formula  space group  case  functional  remark  result
PdAl₂  #225  biaxial ε_∥ = -1.5%, (110) plane  hybrid DFT (HSE06)  -  density of states N(E) averaged over approximately E_F ± 0.2 eV 0.325 states/eV per atom; mean carrier speed at the Fermi energy 12.41 10⁵ m/s; energy difference ΔE with respect to the unstrained lattice 4.948 meV per atom; ⟨σ_∥⟩ (tension positive) -2.995 GPa
SrLaRu₂Si₂  #99  -  PET-OMAD-S (machine-learned potential)  -  elastic tensor component C44 33.39 GPa; Poisson's ratio (Hill) 0.188; longitudinal wave speed c_L in a polycrystal 4.279 km/s; transverse wave speed c_T in a polycrystalline solid 2.652 km/s; θ_D from the mean sound velocity 314.5 K
Sb₂TeSeS  #12  -  rMS-RPBEl  doubtful: it includes the strain energy of another functional's geometry  heat of formation -0.13 eV per atom
Mg₄Pd₆SnPb  #12  -  rev-vdW-DF2  -  calculated VBM–CBM gap 0.00 eV
Mg₃RuPd₂Ge₃  #189  -  SCAN  -  density of states N(E) averaged over approximately E_F ± 0.2 eV 0.410 states/eV per atom
Li₂NiPbO₄  #10  -  hybrid DFT (HSE06)  -  magnetic moment 0.25 μB per atom
ordered TiSe₀.₇₅Te₁.₂₅  -  two-dimensional crystal  DFT (PBEsol)  doubtful  work function Φ 4.96 eV
NaLa₂TlS₄  #10  -  PET-OMat-S (machine-learned potential)  without LO-TO splitting  highest phonon wavenumber at q = 0 (without LO–TO splitting) 253 1/cm
U2Fe2Ga  P4/mbm  -  hybrid DFT (HSE06)  -  density of states N(E) averaged over approximately E_F ± 0.2 eV 0.830 states/eV per atom
In₃Ga₃NP₄As  #1  biaxial ε_∥ = -0.75%, (010) plane  DFT (r2SCAN)  -  energy difference ΔE with respect to the unstrained lattice 1.193 meV per atom; ⟨σ_∥⟩ (tension positive) -1.200 GPa
RbRhS₂  #166  -  DFT (PBEsol)  doubtful  static dielectric constant κ 12.6
Ti₂CrIr₂NiAl₂  #115  -  DFT (LDA)  -  heat of formation -0.74 eV per atom